Crystal, Space group, Case, Method, Remark, Result
Ag5 F6, C2/m, -, HSE06, -, DOS within ~0.4 eV of EF 0.284 states/eV per atom
CaAu2In, Fm-3m, -, SCAN+rVV10, -, DOS within ~0.4 eV of EF 0.343 states/eV per atom
Al2 Pd5 U1, I4/mmm, "substitutional Sn impurity at the Al site, x_Sn = 25%", HSE06, -, DOS within ~0.4 eV of EF 0.218 states/eV per atom; spin polarization near the Fermi level 14.03 %; net magnetic moment of the simulation cell (spin only) 4.16 μ_B; maximum local spin moment 1.928 μ_B
Hf1 K2 O6 Ta1, Fm-3m, "neutral vacancy on the Hf sublattice, 40-atom supercell", HSE06, -, DOS within ~0.4 eV of EF 0.590 states/eV per atom
C7 Ta5 V2, R-3m, "substitutional W impurity at the Ta site (site 3 of 3), x_W = 6.67%", LDA, -, DOS within ~0.4 eV of EF 0.403 states/eV per atom
Ge6 Hf5 Mo5, P321, "neutral vacancy on the Hf sublattice (15-fold site), 32-atom supercell", optB88-vdW, -, DOS within ~0.4 eV of EF 0.633 states/eV per atom
Bi1 Pt1 Se1, P213, -, PBEsol, -, DOS within ~0.4 eV of EF 0.431 states/eV per atom
V8Rh, I4/mmm, "Ti substituting for V (next to 8 V), 1 in 24", PBEsol, -, DOS within ~0.4 eV of EF 1.141 states/eV per atom
Ag1 In2, Fm-3m, "neutral vacancy on the Ag sublattice, 24-atom supercell", r²SCAN, doubtful, DOS within ~0.4 eV of EF 0.353 states/eV per atom
YAg9Bi2, P-1, "neutral Bi vacancy, 36-atom cell", HSE06, -, DOS within ~0.4 eV of EF 0.354 states/eV per atom
Ag3 Co3 Cu1 Ir1, P-4m2, "neutral antisite Ag on the Ir sublattice, 32-atom supercell", PBEsol, -, DOS within ~0.4 eV of EF 1.028 states/eV per atom; spin polarization near the Fermi level -64.82 %; net magnetic moment of the simulation cell (spin only) 22.68 μ_B; maximum local spin moment 1.790 μ_B
Fe1 Pd1 Sc2, P4/mmm, -, WC, -, DOS within ~0.4 eV of EF 0.537 states/eV per atom